DFT results

Calculations on Ni7B3 in P63mc with r2SCAN yield a shear modulus G of 74 GPa and a Young's modulus of 202 GPa. With r2SCAN, we obtain for BaY2F8 in I222 a shear modulus G of 33 GPa and a Young's modulus of 88 GPa. Calculations on Li3LaS3 in R-3 with r2SCAN yield a shear modulus G of 27 GPa and a Young's modulus of 67 GPa. Calculations on CdHgTeSe in R3m with r2SCAN+rVV10 yield a shear modulus G of 13 GPa and a Young's modulus of 37 GPa. Calculations on cubic spinel In$_{2}$CdO$_{4}$ with r2SCAN yield a shear modulus G of 48 GPa and a Young's modulus of 129 GPa. With r2SCAN, we obtain for CaMg2As2 in P-3m1 a shear modulus G of 41 GPa and a Young's modulus of 98 GPa. With r2SCAN, we obtain for MnHfGe in P-62m a shear modulus G of 83 GPa and a Young's modulus of 203 GPa. With r2SCAN+rVV10, we obtain for Cd$_{2}$Ge$_{2}$As$_{3}$P in C2 a shear modulus G of 33 GPa and a Young's modulus of 84 GPa. With r2SCAN, we obtain for CoMn$_{2}$Ge in I-4m2 a shear modulus G of 75 GPa and a Young's modulus of 187 GPa. With r2SCAN, we obtain for AgAsO$_{2}$ in P2$_{1}$ a shear modulus G of 17 GPa and a Young's modulus of 43 GPa. With r2SCAN, we obtain for cubic perovskite URbO$_{3}$ a shear modulus G of 75 GPa and a Young's modulus of 193 GPa. With r2SCAN+rVV10, we obtain for PtPb$_{2}$O$_{4}$ in Pbam a shear modulus G of 24 GPa and a Young's modulus of 62 GPa. With r2SCAN, we obtain for Co$_{4}$NaB$_{4}$ in P4$_{2}$/n a shear modulus G of 126 GPa and a Young's modulus of 313 GPa. Calculations on ZnLiCsO$_{2}$ in C2/c with r2SCAN yield a shear modulus G of 18 GPa and a Young's modulus of 49 GPa. Calculations on Sr$_{3}$B$_{2}$O$_{6}$ in R-3c with r2SCAN yield a shear modulus G of 21 GPa and a Young's modulus of 57 GPa. Calculations on cubic double perovskite MoZnSr$_{2}$O$_{6}$ (spin-restricted) with r2SCAN yield a shear modulus G of 72.6 GPa and a Young's modulus of 188 GPa. With r2SCAN, we obtain for Rh$_{4}$Fe$_{3}$Ge in P4/mmm a shear modulus G of 87 GPa and a Young's modulus of 229 GPa. With r2SCAN, we obtain for K2NiF4-type MoSr$_{2}$O$_{4}$ a shear modulus G of 76 GPa and a Young's modulus of 193 GPa. With r2SCAN+rVV10, we obtain for LiBrO$_{4}$·3H$_{2}$O in P6$_{3}$mc a shear modulus G of 16 GPa and a Young's modulus of 40 GPa. Calculations on Mg14ZnMnO16 in P4/mmm with r2SCAN+U yield a shear modulus G of 124 GPa and a Young's modulus of 298 GPa. With r2SCAN, we obtain for cubic antiperovskite Mg$_{3}$AsN a shear modulus G of 80 GPa and a Young's modulus of 188 GPa. With r2SCAN, we obtain for Na4B2O5 in C2/c a shear modulus G of 29 GPa and a Young's modulus of 74 GPa. With r2SCAN+rVV10, we obtain for CuPt-type GaInP$_{2}$ a shear modulus G of 43 GPa and a Young's modulus of 108 GPa. With r2SCAN, we obtain for PdMnAs in Pnma a shear modulus G of 25 GPa and a Young's modulus of 69 GPa.